With hybrid DFT (HSE06), we obtain for Al3As3GaSb (Imm2) (remark: doubtful: it includes the strain energy of another functional's geometry) a ΔE relative to the R3m configuration of 2.447 meV/atom.
With PET-OMat-S+D3(BJ) (machine-learned potential), we obtain for SSeZn2 (P-4m2) a ΔE_f of -0.76 eV atom⁻¹.
Calculations on Br3Cs2I3Sn (Fmm2) with DFT (PBEsol) (remark: doubtful: the gap is so narrow that the bands may be inverted) yield a hole effective mass (harmonic mean over directions) of 0.628 mₑ.
Calculations on Al2MgO6Si (P-3m1) with DFT (r2SCAN) yield an electron effective mass of 0.47 mₑ.
Calculations on Co6Ga2GeMn3 (P-3m1) (uniaxially strained by -3% along [11-20]) with DFT (PBE) (remark: doubtful) yield a DOS within ~0.4 eV of E_F of 0.533 states/eV per atom and a spin polarization near the Fermi level of 62.11 %.
Calculations on Al2As2GaP (Cm) (-1.5% (001) biaxial strain) with hybrid DFT (HSE06) yield a calculated smallest valence-to-conduction band gap at the same k-point of 2.238 eV.
With MACE-MPA-0 (machine-learned potential), we obtain for cubic O3SrZr (+3% (111) biaxial strain) an E_strained − E_unstrained of 21.45 meV/atom and an average in-plane stress (tensile positive) of 7.580 GPa.
With optB88-vdW, we obtain for Mn2O5Sb2 (P-3m1) (at 4.5 gigapascals) a max. atomic spin moment m_s of 4.489 μ_B.
With DFT (r2SCAN), we obtain for GaInP2 (R-3m) a DOS within ~0.2 eV of E_F of 0.523 states/eV per atom and a ⟨v_F⟩ of 6.734 10⁵ m/s.
Calculations on Al3As4Ga (Cm) (sheared by +1.5% between the [001] and [010] axes) with PET-MAD-S 1.6 (machine-learned potential) yield an E_strained − E_unstrained of 0.568 meV/atom and a τ of 0.567 GPa.
With MACE-MPA-0 (machine-learned potential), we obtain for Mo3Nb (Pm-3m) a lowest optical phonon frequency at Γ (imaginary shown as negative) of 70.13 cm⁻¹.
Calculations on K5P3Sr2 (Fmmm) with MACE-MPA-0 (machine-learned potential) yield a mean atomic volume of 33.0 Å^3/atom.
With DFT (PBE), we obtain for Y2Fe5Ni5 (Amm2) (+2% biaxial strain in the (001) plane) a DOS within ~0.4 eV of E_F of 0.989 states/eV per atom, a spin polarization near the Fermi level of -51.69 %, a max. atomic spin moment m_s of 2.504 μ_B and an average in-plane stress (tensile positive) of 4.252 GPa.
Calculations on Al4As3Sb (Cm) (+1% (010) biaxial strain) with DFT (PBE) yield an a-axis length of 13.87 Å, a b lattice parameter of 4.121 Å, a c-axis length of 7.245 Å, a crystal density of 3.702 g cm⁻³, an avg. NN distance r_NN of 2.518 Å and a shortest As–neighbor distance in the first coordination shell of 2.480 Å.
Calculations on CoNiSi4 (P4/mmm) (-1.5% (001) biaxial strain) with DFT (PBE) yield a calculated energy gap of 0.00 eV.
With RPBE, we obtain for HgSeTeZn (R3m) a lowest optical phonon frequency at Γ (imaginary shown as negative) of 18.63 cm⁻¹.